compound  case  method  remark  result
a-In-Zn-O (cation ratio In:Zn = 1:2)  O atom (neighbours Zn at 1.83 Å (which has 3 O), Zn at 2.07 Å (4 O), Zn at 2.08 Å (4 O), Zn at 2.09 Å (4 O); 2.38 Å from the defect) at an O vacancy (charge +2; the missing O was bonded to 1 In and 3 Zn; nearest metals Zn at 2.1 Å, Zn at 2.3 Å, In at 2.6 Å, Zn at 2.9 Å and Zn at 2.9 Å), 1 eV broadening, energy scale calibrated to ZnO's measured peak  r²SCAN with a full core hole  such values missed their lab check; a learned potential made the glass  X-ray absorption onset E_onset at the O K edge (0.25 Mb criterion) 531.51 eV; absorption-weighted mean photon energy ⟨E⟩ at the O K edge from 528 to 548 eV 538.43 eV; energy of the 1st of 3 peaks in the oxygen K-edge X-ray absorption spectrum 533.3 eV; O K-edge XAS peak position (peak 2 of 3) 537.9 eV; position of the 3rd of 3 oxygen K-edge X-ray absorption peaks 543.7 eV
a-In-Ga-O (cation ratio In:Ga = 1:5)  O atom (neighbours Ga at 1.86 Å (which has 4 O), Ga at 1.92 Å (3 O), Ga at 1.98 Å (5 O); 2.4 Å from the defect) at an O vacancy (charge 0; the missing O was bonded to 1 In and 2 Ga; nearest metals In at 1.4 Å, Ga at 1.5 Å, Ga at 2.5 Å, In at 3.4 Å and Ga at 3.6 Å), 1 eV broadening, energy scale calibrated to ZnO's measured peak  r²SCAN with a full core hole  such values missed their lab check; a learned potential made the glass  X-ray absorption onset E_onset at the O K edge (0.25 Mb criterion) 532.37 eV; absorption-weighted mean photon energy ⟨E⟩ at the O K edge from 528 to 548 eV 538.80 eV; energy of the 1st of 3 peaks in the oxygen K-edge X-ray absorption spectrum 533.8 eV; O K-edge XAS peak position (peak 2 of 3) 535.4 eV; position of the 3rd of 3 oxygen K-edge X-ray absorption peaks 541.4 eV
a-In-Zn-O (cation ratio In:Zn = 2:1)  O atom (neighbours Zn at 2.08 Å (which has 5 O), In at 2.11 Å (6 O), In at 2.11 Å (5 O), In at 2.50 Å (6 O)), defect-free, quenched sample 5, 1 eV broadening, energy scale calibrated to ZnO's measured peak  LAK with a full core hole on r²SCAN geometries  such values missed their lab check; a learned potential made the glass  X-ray absorption onset E_onset at the O K edge (0.25 Mb criterion) 531.67 eV; absorption-weighted mean photon energy ⟨E⟩ at the O K edge from 528 to 548 eV 537.91 eV; energy of the 1st of 3 peaks in the oxygen K-edge X-ray absorption spectrum 534.0 eV; O K-edge XAS peak position (peak 2 of 3) 536.8 eV; position of the 3rd of 3 oxygen K-edge X-ray absorption peaks 539.7 eV
a-InGaZnO4 at a low density of 5.24 g/cm³  O atom (neighbours Zn at 1.85 Å (which has 3 O), Ga at 1.88 Å (4 O), Zn at 2.00 Å (4 O), Zn at 2.09 Å (4 O)), defect-free, quenched sample 5, rearranged to a lower form, 1 eV broadening, energy scale calibrated to ZnO's measured peak  LAK with a full core hole on r²SCAN geometries  such values missed their lab check; a learned potential made the glass  X-ray absorption onset E_onset at the O K edge (0.25 Mb criterion) 532.45 eV; absorption-weighted mean photon energy ⟨E⟩ at the O K edge from 528 to 548 eV 538.95 eV; energy of the 1st of 2 peaks in the oxygen K-edge X-ray absorption spectrum 536.1 eV; O K-edge XAS peak position (peak 2 of 2) 547.0 eV
a-InGaZnO (In:Ga:Zn = 1:4:1)  O atom (neighbours Ga at 1.94 Å (which has 4 O), Ga at 1.95 Å (4 O), Ga at 2.06 Å (5 O), Zn at 2.31 Å (5 O)), defect-free, quenched sample 1, 1 eV broadening, energy scale calibrated to ZnO's measured peak  r²SCAN with a full core hole  such values missed their lab check; a learned potential made the glass  X-ray absorption onset E_onset at the O K edge (0.25 Mb criterion) 533.00 eV; absorption-weighted mean photon energy ⟨E⟩ at the O K edge from 528 to 548 eV 538.38 eV; position of the only O K-edge absorption peak 534.2 eV
a-Ga-Zn-O (cation ratio Ga:Zn = 2:1)  O atom (neighbours Ga at 1.84 Å (which has 4 O), Ga at 1.87 Å (4 O), Ga at 1.95 Å (5 O)), defect-free, quenched sample 4, 1 eV broadening, energy scale calibrated to ZnO's measured peak  LAK with a full core hole on r²SCAN geometries  such values missed their lab check; a learned potential made the glass  X-ray absorption onset E_onset at the O K edge (0.25 Mb criterion) 532.85 eV; absorption-weighted mean photon energy ⟨E⟩ at the O K edge from 528 to 548 eV 538.95 eV; energy of the 1st of 2 peaks in the oxygen K-edge X-ray absorption spectrum 534.5 eV; O K-edge XAS peak position (peak 2 of 2) 539.7 eV
a-InGaZnO (In:Ga:Zn = 3:2:1)  O atom (neighbours Ga at 1.94 Å (which has 4 O), In at 2.13 Å (5 O), In at 2.17 Å (4 O), In at 2.24 Å (6 O)), defect-free, quenched sample 2, 1 eV broadening, energy scale calibrated to ZnO's measured peak  r²SCAN with half a core hole  such values missed their lab check; a learned potential made the glass  X-ray absorption onset E_onset at the O K edge (0.25 Mb criterion) 532.20 eV; absorption-weighted mean photon energy ⟨E⟩ at the O K edge from 528 to 548 eV 538.64 eV; energy of the 1st of 3 peaks in the oxygen K-edge X-ray absorption spectrum 533.8 eV; O K-edge XAS peak position (peak 2 of 3) 537.7 eV; position of the 3rd of 3 oxygen K-edge X-ray absorption peaks 544.6 eV
a-In-Ga-O (cation ratio In:Ga = 2:1)  O atom (neighbours Ga at 1.90 Å (which has 6 O), Ga at 1.93 Å (5 O), In at 2.06 Å (6 O)), defect-free, quenched sample 2, 1 eV broadening, energy scale calibrated to ZnO's measured peak  r²SCAN with half a core hole  such values missed their lab check; a learned potential made the glass  X-ray absorption onset E_onset at the O K edge (0.25 Mb criterion) 532.05 eV; absorption-weighted mean photon energy ⟨E⟩ at the O K edge from 528 to 548 eV 539.38 eV; energy of the 1st of 3 peaks in the oxygen K-edge X-ray absorption spectrum 534.4 eV; O K-edge XAS peak position (peak 2 of 3) 538.0 eV; position of the 3rd of 3 oxygen K-edge X-ray absorption peaks 541.9 eV